Simulation summary

formula  symmetry  system  method  constant-relaxation-time thermoelectric power for 10²⁰ electrons/cm³ at 300 K [μV K⁻¹]  Seebeck coefficient at 300 K and a hole concentration of 10²⁰ cm⁻³ in the constant relaxation time approximation [μV K⁻¹]
AuSe₂Cl  Cmcm, #63  temperature: 300, doping: 20  a constant relaxation time in r2SCAN with spin-orbit coupling  0  8
ordered Sn₀.₅Ge₀.₅I₂  P2₁, #4  temperature: 300, doping: 20  a constant relaxation time in r2SCAN with spin-orbit coupling  -208  160
AgHoPF  P4/nmm, #129  temperature: 300, doping: 20  a constant relaxation time in r2SCAN with spin-orbit coupling  -41  127
AlGaO₃  R3̄, #148  temperature: 300, doping: 20  a constant relaxation time in r2SCAN  -49  337
ThLi₄Ge₂  R3̄m, #166  temperature: 300, doping: 20  a constant relaxation time in r2SCAN with spin-orbit coupling  -10  -4